Calculated properties

orthorhombic TmGaS₃ [Ama2, No. 40] was studied in r²SCAN+rVV10 (remark: 4f moments left out), where its net magnetization equals 0.00 Bohr magnetons per atom. Within r2SCAN, Cd2ZnTe2Se [Cmc21] is found to have a net magnetization of 0.00 Bohr magnetons per atom. Within r2SCAN, tetragonal Ag₂BeGeSe₄ [I4̄, No. 82] is found to have a net magnetization of 0.00 Bohr magnetons per atom. Within r²SCAN+rVV10, Rh2InTe [P21/c] is found to have a net magnetization of 0.00 Bohr magnetons per atom. Within r2SCAN, orthorhombic Zn₃MoN₄ [Pmn2₁, No. 31] is found to have a net magnetization of 0.00 Bohr magnetons per atom. Within r2SCAN, orthorhombic BaAu₃Sb [Cmcm, No. 63] is found to have a net magnetization of 0.00 Bohr magnetons per atom. orthorhombic Zr₂NbH₆ [Immm, No. 71] was studied in r2SCAN, where its net magnetization equals 0.00 Bohr magnetons per atom. Within r2SCAN, La3NiAlS7 [P63] is found to have a net magnetization of 0.00 Bohr magnetons per atom.